Simulation summary

* InGa5Te6 (space group Cm): LDA theoretical band-gap energy 0.59 eV
* TaMoS4 (space group Pm), two-dimensional crystal, 2 layers thick: r2SCAN+rVV10 density of states within about 0.2 eV of the Fermi energy 0.397 states/eV per atom
* GeSi2O6 (space group C2): PBEsol0 theoretical largest gap near EF 7.372 eV, theoretical HOMO-LUMO gap 7.372 eV
* Ta2NbN3 (space group P3), neutral N vacancy (next to 2 Nb and 3 Ta), 36-atom cell: r²SCAN density of states within about 0.4 eV of the Fermi energy 0.183 states/eV per atom